First-principles data

ordered W0.75Mo0.25SO in Pm, no. 6, uniaxially strained by -3% along [100]
functional: rVV10
ΔE vs. the undeformed cell: 13.07 meV atom⁻¹
uniaxial stress (tension positive): -9.336 GPa